- CuAgBi2O4 (C2/m): DFT (r2SCAN) ΔHf -0.87 eV atom⁻¹
- Li2ScMnSe4 (P2/m): hybrid DFT (HSE06) ΔHf -1.37 eV atom⁻¹
- Ti2Si3 (P63/mmc): DFT-LDA ΔHf -0.44 eV atom⁻¹
- ZrNbCN (P21/m): DFT-LDA (remark: doubtful: it includes the strain energy of another functional's geometry) ΔHf -1.33 eV atom⁻¹
- Ta3N2 (R-3c): DFT-LDA ΔHf -1.28 eV atom⁻¹
- Fe5Si (Cmmm): TM (remark: doubtful: it includes the strain energy of another functional's geometry) ΔHf -0.20 eV atom⁻¹
- SiSe2 (I4/mcm): PET-OMat-S (machine-learned potential) (remark: doubtful: it includes the strain energy of another functional's geometry) ΔHf -0.42 eV atom⁻¹ [experiment: SiSe2 (phase not stated): formation enthalpy -0.6136 eV/atom (single crystal, 298.15 K, fluorine combustion calorimetry)]
- SrLiZn2Ga (Imm2): r2SCAN+SOC ΔHf -0.22 eV atom⁻¹
- Ga4AlPSb4 (R3m): SevenNet-0 (machine-learned potential) ΔHf -0.17 eV atom⁻¹
- BeInAlSe4 (I-4): WC (remark: doubtful: it includes the strain energy of another functional's geometry) ΔHf -0.70 eV atom⁻¹
- SnSi4C2Ge3 (Imm2): DFT-LDA (remark: doubtful: it includes the strain energy of another functional's geometry) ΔHf 0.28 eV atom⁻¹
- Ca2LaTaO6 (C2/m): TM (remark: doubtful: it includes the strain energy of another functional's geometry) ΔHf -3.15 eV atom⁻¹
- Hg3MgZn3Se7 (P1): DFT (r2SCAN) ΔHf -0.67 eV atom⁻¹
- NbIrSi (F-43m): hybrid DFT (HSE06) ΔHf -0.93 eV atom⁻¹
- InGa3AlAs2Sb3 (Cm): DFT (r2SCAN) ΔHf -0.30 eV atom⁻¹
- Sc3InAl2N6 (Pmmm): hybrid DFT (HSE06) ΔHf -1.34 eV atom⁻¹